Calculated properties

## Cr segregant at the O-terminated Cu(111)/α-Al2O3(0001) coincidence interface, most stable site, one solute atom per 0.72 nm², matched at 13:4 surface cells, rotated by 13.9°, Al2O3 strained by -4.2% and -4.2%
r²SCAN results
remark: an idealized interface, with no sites tried inside the Al2O3; a lower, rearranged form isn't counted; the host has moments that may be an artifact
shortest Cr-O distance from the solute: 1.80 Å
Bader charge of the Cr solute: 1.49 e
Hirshfeld magnetic moment of the Cr solute: 2.42 μB
Voronoi volume of the Cr solute: 10.3 Å³